Computed values

With vdW-DF-cx, we obtain for an antimony substitutional on selenium (Sb_{Se}) in ReTa3S6Se2 [Cm] (1 in 4) (remark: doubtful: it includes the strain energy of another functional's geometry) a substitutional energy of 1.82 eV.
Calculations on Fe on the Sn site (site 1 of 2) in stannic sulfide (SnS<sub>2</sub>) [R-3m] (on 1 of 12 sublattice sites) with r2SCAN meta-GGA (remark: doubtful: it includes the strain energy of another functional's geometry) yield a substitutional energy of 1.23 eV.
With HSE06 hybrid DFT, we obtain for Ta on the W site in a sheet of ordered W<sub>0.5</sub>Mo<sub>0.5</sub>Te<sub>2</sub> (on 1 of 6 sublattice sites) (remark: doubtful: it includes the strain energy of another functional's geometry) a substitutional energy of -0.81 eV.
Calculations on Ga on the Zn site (site 3 of 3) in ordered Mg<sub>0.25</sub>Zn<sub>0.75</sub>Cu [P4/mmm] (on 1 of 12 sublattice sites) with DFT (PBEsol) yield a substitutional energy of -0.06 eV.
Calculations on Os on the Ru site in RuSn<sub>2</sub> [I4/mcm] (on 1 of 8 sublattice sites) with PET-OMat-S (machine-learned potential) yield a substitutional energy of 0.78 eV.
With vdW-DF2, we obtain for Ta on the Nb site in NbPtSi [Pnma] (on 1 of 8 sublattice sites) a substitutional energy of 0.34 eV.
Calculations on La substituting for Y in β-Y2Si2O7 [C2/m] (1 in 6) with r²SCAN+D3(BJ)-ATM yield a substitutional energy of 0.39 eV.
With optB88-vdW, we obtain for In substituting for Bi (9-fold site) in Ba10Bi4O3 [I4/mmm] (1 in 8) (remark: doubtful: it includes the strain energy of another functional's geometry) a substitutional energy of 1.31 eV.
Calculations on P substituting for Al in rhombohedral BiAlO3 [R3c] (1 in 8) with AM05 (remark: doubtful: it includes the strain energy of another functional's geometry) yield a substitutional energy of 5.79 eV.
Calculations on In on the Al site (next to 3 Ag and 9 Al) in AgCuAl<sub>2</sub> [P3m1] (on 1 of 18 sublattice sites) with PET-MAD-S 1.6 (machine-learned potential) yield a substitutional energy of 0.60 eV.
Calculations on Co on the Si site (6-fold site) in benitoite-type BaSi<sub>4</sub>O<sub>9</sub> (on 1 of 8 sublattice sites) with r²SCAN+rVV10 yield a substitutional energy of 7.36 eV.
With DFT (PBEsol), we obtain for Hf substituting for Sn in L12 Ni3Sn [Pm-3m] (1 in 8) a substitutional energy of -1.16 eV.
Calculations on Sc on the Ca site (8-fold site) in Ca<sub>4</sub>MgAg<sub>5</sub> [P4/mmm] (on 1 of 16 sublattice sites) with vdW-DF2 (remark: doubtful: it includes the strain energy of another functional's geometry) yield a substitutional energy of 0.74 eV.
Calculations on S on the B site in Ta<sub>3</sub>B<sub>2</sub> [P4/mbm] (on 1 of 12 sublattice sites) with r2SCAN meta-GGA yield a substitutional energy of 0.82 eV.
With r²SCAN+D3(BJ)-ATM, we obtain for N on the O site in CaBiO<sub>2</sub>I [Cmcm] (on 1 of 12 sublattice sites) a substitutional energy of 5.17 eV.
Calculations on Zn substituting for In (10-fold site) in Ag4In5 [C2/m] (1 in 15) with DFT-LDA (remark: doubtful: it includes the strain energy of another functional's geometry) yield a substitutional energy of 0.08 eV.
With r2SCAN meta-GGA, we obtain for Se substituting for O (site 6 of 6) in Ca2LaNbO6 [Pc] (1 in 24) a substitutional energy of 4.04 eV.
Calculations on Si on the S site in beta-gallium monosulfide (on 1 of 16 sublattice sites) with HSE06+D3(BJ) (remark: doubtful: it includes the strain energy of another functional's geometry) yield a substitutional energy of 3.96 eV.
With HSE06 hybrid DFT, we obtain for Gd substituting for W in W [Im-3m] (1 in 32) (remark: doubtful: it includes the strain energy of another functional's geometry) a substitutional energy of 3.06 eV.
Calculations on Al substituting for Hg (site 4 of 4) in Hg4Zn3Te7 [Cm] (1 in 12) with DFT-LDA (remark: doubtful: it includes the strain energy of another functional's geometry) yield a substitutional energy of -0.10 eV.
With PET-MAD-S 1.6 (machine-learned potential), we obtain for Ba on the La site in LaGa<sub>2</sub>Al<sub>2</sub> [I4/mmm] (on 1 of 9 sublattice sites) a substitutional energy of 0.66 eV.
With DFT (PBEsol), we obtain for Ag on the Ca site in post-titanite CaGe<sub>2</sub>O<sub>5</sub> (on 1 of 4 sublattice sites) a substitutional energy of 7.87 eV.
With DFT (PBEsol), we obtain for Sn on the Ti site in NiAs-type titanium(II) selenide [P6<sub>3</sub>/mmc] (on 1 of 18 sublattice sites) a substitutional energy of 4.00 eV.
With r2SCAN meta-GGA, we obtain for Zr on the Ti site in TiWRu<sub>3</sub>Co<sub>3</sub> [P-4m2] (on 1 of 4 sublattice sites) a substitutional energy of 0.38 eV.